First-principles data

We ran HSE06 on Cu3MoO12W3Y (R-3, #148) and found that its mixing energy relative to YW4Cu3O12 and YMo4Cu3O12 in the Im-3 structure is -96.61 meV/atom.